First-principles data

At the r2SCAN+SOC level, Rb2Ba6Sb5HO (space group I4/mcm) shows a spin-orbit-induced spin splitting in the valence band of 0.00 meV, a valence-band spin-splitting coefficient α of 0.00 eV Å, a conduction-band spin splitting Δc of 0.00 meV and a k-linear conduction-band spin-splitting coefficient of 0.00 eV Å.
At the r2SCAN+SOC level, Ra2Ca(BO3)2 (space group C2/m) shows a spin-orbit-induced spin splitting in the valence band of 0.00 meV, a valence-band spin-splitting coefficient α of 0.00 eV Å, a conduction-band spin splitting Δc of 0.00 meV and a k-linear conduction-band spin-splitting coefficient of 0.00 eV Å.
At the r2SCAN+SOC level, Rb2LiAuH4 (space group Fddd) shows a spin-orbit-induced spin splitting in the valence band of 0.00 meV, a valence-band spin-splitting coefficient α of 0.00 eV Å, a conduction-band spin splitting Δc of 0.00 meV and a k-linear conduction-band spin-splitting coefficient of 0.00 eV Å.
At the r2SCAN+SOC level, BaAu2SnTe4 (space group I222) shows a spin-orbit-induced spin splitting in the valence band of 23 meV, a valence-band spin-splitting coefficient α of 0.54 eV Å, a conduction-band spin splitting Δc of 7 meV and a k-linear conduction-band spin-splitting coefficient of 0.36 eV Å.
At the r2SCAN+SOC level, RbK5O3 (space group C2/m) shows a spin-orbit-induced spin splitting in the valence band of 0.00 meV, a valence-band spin-splitting coefficient α of 0.00 eV Å, a conduction-band spin splitting Δc of 0.00 meV and a k-linear conduction-band spin-splitting coefficient of 0.00 eV Å.
According to r2SCAN+SOC, C12H8Cl3NO2S (space group P-1) has a spin-orbit-induced spin splitting in the valence band of 0.00 meV, a valence-band spin-splitting coefficient α of 0.00 eV Å, a conduction-band spin splitting Δc of 0.00 meV and a k-linear conduction-band spin-splitting coefficient of 0.00 eV Å.
According to r2SCAN+SOC, Zr3Pd4Bi2Sb2 (space group I-42m) has a spin-orbit-induced spin splitting in the valence band of 32 meV, a valence-band spin-splitting coefficient α of 0.56 eV Å, a conduction-band spin splitting Δc of 0.00 meV and a k-linear conduction-band spin-splitting coefficient of 0.10 eV Å.
At the r2SCAN+SOC level, calcium thiosilicate (Ca2SiS4) (space group Ama2) shows a spin-orbit-induced spin splitting in the valence band of 0.00 meV and a conduction-band spin splitting Δc of 0.00 meV.
According to r2SCAN+SOC, Ca8Sb4H2O (space group I4/mmm) has a spin-orbit-induced spin splitting in the valence band of 0.00 meV, a valence-band spin-splitting coefficient α of 0.00 eV Å, a conduction-band spin splitting Δc of 0.00 meV and a k-linear conduction-band spin-splitting coefficient of 0.00 eV Å.
According to r2SCAN+SOC, tetragonal K2SnCl6 (space group P4/mnc) has a spin-orbit-induced spin splitting in the valence band of 0.00 meV, a valence-band spin-splitting coefficient α of 0.00 eV Å, a conduction-band spin splitting Δc of 0.00 meV and a k-linear conduction-band spin-splitting coefficient of 0.00 eV Å.
According to r2SCAN+SOC, K6H5Cl (space group C2/m) has a spin-orbit-induced spin splitting in the valence band of 0.00 meV, a valence-band spin-splitting coefficient α of 0.00 eV Å, a conduction-band spin splitting Δc of 0.00 meV and a k-linear conduction-band spin-splitting coefficient of 0.00 eV Å.
According to r2SCAN+SOC, Ba2Ga2SiO7 (space group P21) has a spin-orbit-induced spin splitting in the valence band of 7 meV and a conduction-band spin splitting Δc of 0.00 meV.
According to r2SCAN+SOC, ZnTa2(P2O7)3 (space group P2_1/c) has a spin-orbit-induced spin splitting in the valence band of 0.00 meV, a valence-band spin-splitting coefficient α of 0.00 eV Å, a conduction-band spin splitting Δc of 0.00 meV and a k-linear conduction-band spin-splitting coefficient of 0.00 eV Å.
At the r2SCAN+SOC level, Ca3In2O6 (space group Pmc2_1) shows a spin-orbit-induced spin splitting in the valence band of 0.00 meV and a conduction-band spin splitting Δc of 0.00 meV.
According to r2SCAN+SOC, RbTlGa2F8 (space group I-4) has a spin-orbit-induced spin splitting in the valence band of 2 meV, a conduction-band spin splitting Δc of 7 meV and a k-linear conduction-band spin-splitting coefficient of 0.15 eV Å.
At the r2SCAN+SOC level, double perovskite NaLa2TaO6 shows a spin-orbit-induced spin splitting in the valence band of 0.00 meV, a valence-band spin-splitting coefficient α of 0.00 eV Å, a conduction-band spin splitting Δc of 0.00 meV and a k-linear conduction-band spin-splitting coefficient of 0.00 eV Å.
At the r2SCAN+SOC level, Tl2ZrBr4Cl2 (space group C2/m) shows a spin-orbit-induced spin splitting in the valence band of 0.00 meV, a valence-band spin-splitting coefficient α of 0.00 eV Å, a conduction-band spin splitting Δc of 0.00 meV and a k-linear conduction-band spin-splitting coefficient of 0.00 eV Å.
According to r2SCAN+SOC, lead hexafluorozirconate (PbZrF6) (space group Cmme) has a spin-orbit-induced spin splitting in the valence band of 0.00 meV, a valence-band spin-splitting coefficient α of 0.00 eV Å, a conduction-band spin splitting Δc of 0.00 meV and a k-linear conduction-band spin-splitting coefficient of 0.00 eV Å.
According to r2SCAN+SOC, LiTl2PaTe4 (space group P2/m) has a spin-orbit-induced spin splitting in the valence band of 0.00 meV, a valence-band spin-splitting coefficient α of 0.00 eV Å, a conduction-band spin splitting Δc of 0.00 meV and a k-linear conduction-band spin-splitting coefficient of 0.00 eV Å.
At the r2SCAN+SOC level, BiGaTe (space group Cm) shows a spin-orbit-induced spin splitting in the valence band of 97 meV, a valence-band spin-splitting coefficient α of 1.3 eV Å and a conduction-band spin splitting Δc of 300 meV.
At the r2SCAN+SOC level, C3H18N3Na3O9S3 (space group R-3) shows a spin-orbit-induced spin splitting in the valence band of 0.00 meV, a valence-band spin-splitting coefficient α of 0.00 eV Å, a conduction-band spin splitting Δc of 0.00 meV and a k-linear conduction-band spin-splitting coefficient of 0.00 eV Å.
According to r2SCAN+SOC, Li2Ag2MgCl6 (space group C2/m) has a spin-orbit-induced spin splitting in the valence band of 0.00 meV, a valence-band spin-splitting coefficient α of 0.00 eV Å, a conduction-band spin splitting Δc of 0.00 meV and a k-linear conduction-band spin-splitting coefficient of 0.00 eV Å.
At the r2SCAN+SOC level, K2Cd(CO3)2 (space group R-3m) shows a spin-orbit-induced spin splitting in the valence band of 0.00 meV, a valence-band spin-splitting coefficient α of 0.00 eV Å, a conduction-band spin splitting Δc of 0.00 meV and a k-linear conduction-band spin-splitting coefficient of 0.00 eV Å.
According to r2SCAN+SOC, Sr5P4 (space group Cmce) has a spin-orbit-induced spin splitting in the valence band of 0.00 meV, a valence-band spin-splitting coefficient α of 0.00 eV Å, a conduction-band spin splitting Δc of 0.00 meV and a k-linear conduction-band spin-splitting coefficient of 0.00 eV Å.